DFT results

Ga2O3, (0001) film, about 9 Å thick, with Al for the outermost Ga by DFT (PBEsol) => average nearest-neighbor distance ⟨d_NN⟩ 1.877 Å, thickness d from the bottommost to the topmost atom 6.803 Å, separation between a replacement atom and the closest atom in the rest of the thin film 1.844 Å
(100) orthorhombic NbO₄Ti surface (Cmmm, orthorhombic), film 10.0 angstroms in thickness by DFT (PBE) => near-Fermi-level density of states (DOS, window half-width ≈ 0.2 eV) 0.451 states/eV per atom
cubic In₄NP₃ (P-43m, cubic), neutral phosphorus on the indium site, supercell size: 32 atoms, reference: pure elements by PET-OMAD-S (machine-learned potential) => E_f 1.3 eV
monoclinic S₄Se₂Sn₃ (C2/m, monoclinic), atomically thin sheet, layer number N = 1 by PBE0@PBE => EA 4.7 eV
rhombohedral Al₂As₃Ga₂Sb (R3m, rhombohedral) by DFT (PBEsol) => crystallographic density D_x 4.614 g/cc, average nearest-neighbor distance ⟨d_NN⟩ 2.492 Å, a-axis length 8.192 Å, cell length c 20.06 Å, average distance between Sb and its 4 nearest neighbours 2.596 Å, average distance between As and its 4 nearest neighbours 2.480 Å
(100) tetragonal Al₄Ba surface (I4/mmm, tetragonal), film 6.8 angstroms in thickness by r2SCAN meta-GGA => near-Fermi-level density of states (DOS, window half-width ≈ 0.2 eV) 0.602 states/eV per atom
AlB2-type ZrB2 (P6/mmm), (11-20) surface, 4.7 Å film by r2SCAN meta-GGA => surface formation energy 3.4 J m-2
Pd (Cmcm) by DFT (PBEsol) => ħω_p (directional average) 6.616 eV, directionally averaged resistivity–mean free path product 4.107 10⁻¹⁶ Ω m²; vs experimental value: Pd (Fm-3m): plasma energy 6.5 eV (crystalline, Drude range up to 0.16 eV, damping 0.16 eV, optical)